Tl2IrBr2F4 (C2/m) / HSE06 / computed band gap 1.55 eV